Simulation summary

We ran AM05 on AuNi3Sr2Zn4 (Amm2, No. 38) and found that its average DOS within approximately ±0.4 eV of the Fermi level is 0.521 states/eV per atom.
We ran DFT (PBEsol) on zinc-blende GeC (F-43m) and found that its V/N is 11.9 A^3/atom.